r²SCAN predicts that a Pt_Si center in 3C-SiC (space group F-43m) (overall spin moment 0 μB when the defect charge is +2, 1 μB when it is +1) (remark: the same atoms are lower as another defect; such values missed their lab check) has an E(q = +2, Req of q = +1) − E(q = +2, Req of q = +2) of 0.25 eV, a SHR in charge state +2, from the geometry of charge state +1 of 3.8, an effective phonon energy ħΩ in charge state +2, along the +2/+1 configuration coordinate of 54 meV, an E(q = +1, Req of q = +2) − E(q = +1, Req of q = +1) of 0.26 eV, a SHR in charge state +1, from the geometry of charge state +2 of 3.7 and an effective phonon energy ħΩ in charge state +1, along the +2/+1 configuration coordinate of 57 meV.
DD-r²SCAN predicts that an As_O center in m-ZrO2 (O site surrounded by 3 Zr atoms averaging 2.09 Å away, m_tot(q = +1) = 0 μB, m_tot(q = 0) = 1 μB, q = +1 not in its ground-state configuration) (remark: it has rearranged away from the named sites; a lower electronic state was found; one charge is never the lowest (negative U); such values missed their lab check) has an E(q = +1, Req of q = 0) − E(q = +1, Req of q = +1) of 1.83 eV, a SHR in charge state +1, from the geometry of charge state 0 of 47, an effective phonon energy ħΩ in charge state +1, along the +1/0 configuration coordinate of 36 meV, an E(q = 0, Req of q = +1) − E(q = 0, Req of q = 0) of 1.60 eV, a SHR in charge state 0, from the geometry of charge state +1 of 63 and an effective phonon energy ħΩ in charge state 0, along the +1/0 configuration coordinate of 22 meV.
HSE06 predicts that a nearest-neighbor C_Si–Ti_Si pair in β-Si3N4 (net spin moment: 1 μB for charge +1, 0 μB for charge 0, metastable defect configuration for charge 0) (remark: such values missed their lab check) has an E(q = +1, Req of q = 0) − E(q = +1, Req of q = +1) of 0.87 eV, a SHR in charge state +1, from the geometry of charge state 0 of 13, an effective phonon energy ħΩ in charge state +1, along the +1/0 configuration coordinate of 57 meV, an E(q = 0, Req of q = +1) − E(q = 0, Req of q = 0) of 0.95 eV, a SHR in charge state 0, from the geometry of charge state +1 of 14 and an effective phonon energy ħΩ in charge state 0, along the +1/0 configuration coordinate of 62 meV.
DD-r²SCAN gives a nearest-neighbor Mg_Si–Li_i pair in quartz (SiO2) (space group P3_221) (net spin moment: 1 μB for charge +2, 2 μB for charge +1, metastable defect configuration for charge +1) (remark: it has rearranged away from the named sites; the same atoms are lower as another defect; a lower electronic state was found; such values missed their lab check) an E(q = +2, Req of q = +1) − E(q = +2, Req of q = +2) of 1.56 eV and an E(q = +1, Req of q = +2) − E(q = +1, Req of q = +1) of 5.63 eV.